Simulation summary

When an Al-site vacancy (V_Al) in Al₄SiO₈ in C2/m, No. 12 (4i position, fractional coordinates 0.46, 0, 0.28) is calculated with r2SCAN with HSE06 band edges, the emission width at 300 K (electron capture at charge -2) is 0.89 eV. We ran r2SCAN+rVV10 with HSE06 band edges on F on the Te site (F_Te) in KNaTe in Pnma, No. 62 and found that its emission width at 300 K (hole capture at charge 0) is 0.42 eV. We ran DD-RSH-CAM on interstitial Li in LiTa3O8 in C2/c (remark: further charges may be stable) and found that its emission width at 300 K (hole capture at charge 0) is 0.65 eV. We ran r2SCAN with HSE06 band edges on Al on the Ti site (Al_Ti) in Ba₂Ti₄O₉F₂ in C2/m, No. 12 (4i position, fractional coordinates 0.17, 0, 0.23) (remark: further charges may be stable) and found that its emission width at 300 K (electron capture at charge 0) is 0.71 eV. We ran r2SCAN with HSE06 band edges on a Rb-site vacancy (V_Rb) in Rb₂NaHoF₆ in I4/m, No. 87 (remark: further charges may be stable) and found that its emission width at 300 K (electron capture at charge 0) is 1.03 eV. We ran r2SCAN with HSE06 band edges on N on the O site (N_O) in BaPd(PO₄)₂ in C2/m, No. 12 (Wyckoff position 8j (0.01, 0.26, 0.31)) and found that its emission width at 300 K (hole capture at charge -1) is 0.56 eV. When an Y antisite on the La site (Y_La) in La₃YO₆ in Ia3̄, No. 206 is calculated with r2SCAN with HSE06 band edges, the emission width at 300 K (electron capture at charge +1) is 0.59 eV. When Ni on Zn's site in AgZn2GaO4 in I-42m is calculated with r2SCAN with HSE06 band edges (remark: further charges may be stable), the emission width at 300 K (hole capture at charge 0) is 0.32 eV. We ran HSE06 on interstitial Al in MgO in Fm-3m (remark: further charges may be stable) and found that its emission width at 300 K (hole capture at charge +2) is 0.98 eV. When a N-site vacancy (V_N) in c-boron nitride is calculated with r2SCAN with HSE06 band edges (remark: further charges may be stable), the emission width at 300 K (hole capture at charge -3) is 0.58 eV. We ran DD-RSH-CAM on Zn on the Si site (Zn_Si) in β-trisilicon tetranitride (remark: further charges may be stable) and found that its emission width at 300 K (electron capture at charge -1) is 0.73 eV. We ran r2SCAN+rVV10 with HSE06 band edges on a S antisite on the Bi site (S_Bi) in Bi₄Se₃S₃ in Pmc2₁, No. 26 (at (0.5, 0.21, 0.65) on the 2b Wyckoff position) (remark: further charges may be stable) and found that its emission width at 300 K (hole capture at charge -1) is 0.30 eV.